Computed values

Compound  Symmetry  Case  Method  Remark  Result
hydroxylated α-Al2O3(0001), with 15.3 bridging OH per nm²  -  reaction O-H* + BMe3 → O-BMe2* + CH4 (first ligand exchange), 1.37 nm² cell  r2SCAN+rVV10  not checked against measurements  reactant Ead (negative for exothermic adsorption) -0.54 eV; E(separated products) − E(separated reactants) -1.28 eV; reaction energy from isolated reactants to adsorbed products (before desorption) -1.48 eV; gaseous product desorption energy 0.20 eV
In-As bond breaking by OH⁻(aq) in InAs modeled as an In(OH)2(H2O)-AsH2 cluster  -  3 further explicit waters, etchant at 1 mol/L, hydrolysis  r2SCAN-D4/SMD//B3LYP-D4  this method missed its lab check; the change with temperature is unreliable; the metal has fewer neighbors than in many solids, so may react far more easily than its film; the metal may hold too few waters; ωB97M-V's barriers on metals are below measured ones  log10 k (Eyring, per bond, k in s⁻¹, 80 °C, 1 M etchant) -1.9
fluorinated monoclinic HfO2(-111) surface with 18.3 F atoms per nm²  -  one impact of a neutral 35 eV Ar atom, incident along the normal, aimed at a point 0.1 Å from the highest atom, which is F, on a line that passes 0.08 Å from F 1.8 Å above the top and 0.69 Å from Hf at the top, slab at 0 K, at the moment of the greatest force on the projectile  DFT-r2SCAN  not checked against measurements; one trajectory, not a mean  potential energy V (zero for the slab at rest with the projectile far away) 16.53 eV
vacant O site near the interface of SiO2 on the (001) surface of Si0.5Ge0.5 strained to Si  -  0.1 Å into the amorphous SiO2 from interface 1, total charge +1, reaction: among the atoms of Si-H-Si, a step that breaks Si-H and forms Si-Si and O-H  HSE06 + transition-state theory with a kT/h prefactor  one path at one site in one model; a more direct path may be much lower; more than one step, with one saddle converged; not checked against measurements  log10 of the ZPE-corrected forward rate constant in s⁻¹ at 125 °C -9.3; log10 of the ZPE-corrected forward rate constant in s⁻¹ at 400 °C 0.0; log10 k_−1 (k_−1 in s⁻¹, reverse step, ZPE-corrected) at 125 °C 1.1; log10 k_−1 (k_−1 in s⁻¹, reverse step, ZPE-corrected) at 400 °C 6.1
4H-SiC  -  point defect Ga_C, 4H polytype, hexagonal (h) C site, neutral, 1 unpaired electron, 1e20 defects/cm³, averaged over directions  PBEsol (partly with r2SCAN force constants) + T-matrix and Boltzmann transport  the same calculation in r2SCAN missed its lab check; leaves out scattering by the defect's spin or reorientation; rough, as its electronic state depends on the k-points; sensitive to a small gap between the defect's levels  thermal conductivity (lattice part, 200 K) 186 W/m·K; thermal conductivity (lattice part, 400 K) 95.8 W/m·K; thermal conductivity (lattice part, 600 K) 69.1 W/m·K
hydroxylated monoclinic ZrO2(-111) surface bearing 4.5 bridging OH per nm²  -  reaction O-H* + Ti(OiPr)4 → O-Ti(OiPr)3* + iPrOH (first ligand exchange), 1.33 nm² cell  rev-vdW-DF2//r2SCAN+rVV10  r2SCAN+rVV10 missed its lab check on barriers  activation energy from the adsorbed state 0.77 eV; ΔETS (vs. separated reactants) -2.12 eV; reverse activation energy relative to the adsorbed products 0.06 eV; overall activation energy (maximum energy increase from any state to any later state, including desorption) 0.77 eV
Ta(110) (clean surface)  -  surface Ta atom (bonded to H and 10 Ta, and to C and Ga of the adsorbate; 0.3 Å above the adsorbate-free surface's top heavy atom) beside the adsorbed product of the step GaMe3 → GaMe2* + Me*, coverage 0.81 per nm²  r2SCAN ΔSCF on r2SCAN+rVV10 geometries  its lab check passed, but had no case like this; the product may have lower forms  EB(Ta 4f7/2) (EF = 0, calibrated to one experimental line) 22.30 eV; EB(Ta 4f7/2) − EB(substrate Ta 4f7/2) 0.74 eV; Ta 4f7/2 initial-state shift vs. the substrate line 0.79 eV; final-state component of the Ta 4f7/2 CLS (referenced to the substrate line) -0.05 eV
bixbyite Dy2O3  -  point defect Ar_i  DD-RSH-CAM  the carriers may be the host's own; a lower state may be missing; a charge may not be stable; the host's gap may be too wide; this method missed its lab check; 4f levels left out  trap level Et − Ev (1-/2-) 6.51 eV; trap depth Ec − Et (1-/2-) 0.22 eV
ZnO (P63mc) with Bi on 1.39% of the Zn sites (5.9×10²⁰ cm⁻³)  -  periodic array of neutral dopants, at the undoped r2SCAN lattice  DFT-r2SCAN  not checked against measurements  mean linear eigenstrain of the cell 0.316 %; strain along the c axis if the cell were allowed to relax 0.394 %; in-plane lattice strain (⊥ c) on relaxing the cell 0.277 %; doping-induced linear strain coefficient β (ε = βN) 5.37 Å3; calculated band gap change due to dopant-induced lattice strain alone -0.016 eV
α-cristobalite SiO2(101) with 4.9 single silanols per nm²  -  band of the O-H stretch of OH bonded to Hf (the 2nd highest in wavenumber of 3 such; one mode per cell) at the reacting site after the step O-Hf(NEtMe)(OH)2* + H2O → O-Hf(OH)3* + HNEtMe (earlier: Hf(NEtMe)4 binds at O-H and loses NEtMe as HNEtMe, then H2O replaces the grafted group's NEtMe with OH, releasing HNEtMe (twice)), 1.6 nm² cell  rev-vdW-DF2  such values missed their lab check in r2SCAN+rVV10; the product may have lower forms  vibrational frequency in the harmonic approximation 3727 cm-1
ruthenium substituted on a Si site at the CSL interface between C54-type TiSi2(001) and Si-terminated 3C-SiC(111)  -  one solute atom per 0.59 nm², matched at 3:7 surface cells, rotated by 10.7°, SiC strained by 1.6% and 1%, with a the shortest axis and c the longest  DFT-r2SCAN  not checked against measurements; an idealized interface, with no sites tried inside the SiC  E_seg at the most stable segregation site, relative to a substitutional site in bulk TiSi2 (negative if bound) -3.40 eV
amorphous In-Ga oxide (In:Ga = 2:1)  -  In atom (bonded to 5 O at 2.09 to 2.21 Å), defect-free, quenched sample 7  HSE06 on r2SCAN geometries  such values missed their lab check, which had only other elements; a learned potential made the glass; the sign means little, as η is near 1  C_Q(¹¹⁵In) -218 MHz
oxidative addition reaction CuI + CH3CH2I → Cu(C2H5)I2 in the gas phase  -  -  transition-state theory with Eckart tunneling on CCSD(T)//ωB97X-D3(BJ)  the same calculation in ωB97M-V missed its lab check on rates; a large T1 diagnostic; needs a change of spin, so may be far slower; may be far slower at low pressure; a path in another spin may be far faster; backside and radical paths weren't searched; its basis overbinds saddles with such heavy atoms, so the barrier is probably too low  log10 of the triplet-channel high-pressure limiting rate coefficient in cm³ molecule⁻¹ s⁻¹ at 100 °C -42.6; log10 of the triplet-channel high-pressure limiting rate coefficient in cm³ molecule⁻¹ s⁻¹ at 200 °C -36.3; log10 of the triplet-channel high-pressure limiting rate coefficient in cm³ molecule⁻¹ s⁻¹ at 300 °C -32.2; log10 of the triplet-channel high-pressure limiting rate coefficient in cm³ molecule⁻¹ s⁻¹ at 400 °C -29.3
C  No. 227  S_C-S_C associate, charge -1, spin 1/2, about Cs symmetry, nucleus: C with 4 C at 1.54 to 1.56 Å, 3.97 Å from the atom with the most spin  r2SCAN on HSE06 geometries  -  site spin magnetisation (Voronoi-cell integration) 0.017 electrons
zircon-type HfSiO4  -  Y_Hf-N_O associate, in its lowest form at each charge  DFT-HSE06  the pair may not be bound; the supercell may bias an open shell's anisotropy; not checked against measurements  defect level E(-1/-2) − Ev, hydrostatic strain with ΔV/V₀ = -1.5% 3.161 eV; defect level E(-1/-2) − Ev, hydrostatic strain with ΔV/V₀ = +1.5% 3.097 eV; ε(-1/-2) − E_VBM at -2% biaxial (001) strain 3.117 eV; ε(-1/-2) − E_VBM at +2% biaxial (001) strain 3.112 eV; thermodynamic transition level (-1/-2) relative to the valence band maximum, uniaxial stress along [100] giving -1% strain, energetically preferred orientation 3.146 eV; thermodynamic transition level (-1/-2) relative to the valence band maximum, uniaxial stress along [100] giving +1% strain, energetically preferred orientation 3.145 eV
O vacancy near the a-Al2O3/ZnO(11-20) interface  -  5.3 Å into the amorphous Al2O3 from interface 1, at a site bonded to 3 Al, Fermi level at the VBM of ZnO, against O2 molecules  DFT-HSE06  one site in one model; not converged with the cell's size; not checked against measurements  formation energy of the defect with charge q = +1 3.48 eV
hydroxylated wurtzite ZnO(0001), with 5.6 bridging OH per nm²  -  reaction OH* + N2H4 → NHNH2* + H2O (surface group's replacement), 1.08 nm² cell  r2SCAN+rVV10  the polar slab has an unscreened field; the product isn't quite the equation's  formed Zn-N bond length in the final state (FS) 2.11 angstrom
gaseous Ni(OH)(hfac)  -  name: (hexafluoroacetylacetonato)(hydroxo)nickel  ωB97M-V without VV10//ωB97X-D3(BJ)  -  dipole moment μ 1.07 D
Rh at the Mo(001)/TiN(001) coincidence interface  -  substituting on the most compressed Mo site, one solute atom per 0.79 nm², matched at 8:9 surface cells, rotated by 45°, TiN strained by -0.7% and -0.7%  DFT-r2SCAN  not checked against measurements; an idealized interface, with no sites tried inside the TiN  energy change on moving the solute from a substitutional site in bulk Mo to the segregation site -0.99 eV
dissociation of adsorbed NHN into adsorbed NH and N on Rh(100)  -  -  r2SCAN+rVV10//rev-vdW-DF2  not checked against measurements  reaction energy at infinite separation of the adsorbed species -1.06 eV
indium gallium oxide (amorphous, 3 In per 1 Ga)  -  In atom (bonded to 6 O; 2.66 Å from the defect) at interstitial H (charge -1; as a hydroxyl; nearest metals Ga at 2.4 Å, In at 2.4 Å, In at 2.5 Å, In at 2.7 Å and In at 3.5 Å)  LAK on r2SCAN geometries  such values missed their lab check, which had only other elements; a learned potential made the glass; metals trap two of the electrons, and in HSE06 such forms are almost never as stable as charge +1; includes a lasting rearrangement of the glass  C_Q(¹¹⁵In) 201 MHz
ZrO2:(Sc,W) in the polar Pca2₁ phase, on 12.5% and 6.25% of cation sites respectively  -  stress-free, one quasi-random Zr26Sc4W2O64 cell, single domain, axis 1 the long one and 3 along the polarization as counted from fluorite  r2SCAN+rVV10  not checked against measurements  elastic modulus C44 83 GPa; elastic modulus C55 77 GPa; elastic modulus C66 113 GPa
Co  No. 194  free-standing (10-10) slab, 1.7 nm thick,, 16 atomic layers, both faces Co-terminated and cut 0.71 Å above the next layer, 300 K, current along [1-210]  RPBE on rescaled PBEsol geometries  not checked against measurements  ballistic conductance per width G/W at -0.2 eV relative to the Fermi level 23.8 G₀/nm; ballistic conductance per width G/W at -0.1 eV relative to the Fermi level 24.5 G₀/nm; ballistic conductance per width G/W at +0.1 eV relative to the Fermi level 25.2 G₀/nm; ballistic conductance per width G/W at +0.2 eV relative to the Fermi level 25.7 G₀/nm
abstraction reaction ReF6 + CH3 → ReF5 + CH3F in the gas phase  -  -  transition-state theory with Eckart tunneling on ωB97M-V//ωB97X-D3(BJ)  not checked against measurements; strong spin-orbit coupling is left out  log10 k at 100 °C (high-pressure limit, k in cm³ molecule⁻¹ s⁻¹) -13.4; log10 k at 200 °C (high-pressure limit, k in cm³ molecule⁻¹ s⁻¹) -13.1; log10 k at 300 °C (high-pressure limit, k in cm³ molecule⁻¹ s⁻¹) -12.8; log10 k at 400 °C (high-pressure limit, k in cm³ molecule⁻¹ s⁻¹) -12.6